Computed values

We ran LAK on r²SCAN geometries on an O atom (bonded to 1 In, 1 Ga and 1 Zn; 2.70 Å from the defect) at an O vacancy holding one H (charge +1; as H on metal; the missing O was bonded to 2 Ga and 1 Zn; nearest metals Zn at 2.2 Å, Ga at 2.2 Å, Ga at 2.4 Å, Zn at 2.8 Å and Ga at 3.2 Å) in amorphous InGaZnO4 (a-InGaZnO4) (remark: such values missed their lab check; a learned potential made the glass) and found that its C_Q(¹⁷O) is 4.14 MHz.